At the PBEsol level, ScGaAl6N8 (C2/m) shows a shortest distance from Ga to its first shell of neighbours of 1.992 Å and a longest distance from Ga to its first shell of neighbours of 2.128 Å.
According to PBE, Nb5Ga13 (Cmmm) (remark: doubtful) has a shortest distance from Ga to its first shell of neighbours of 2.627 Å.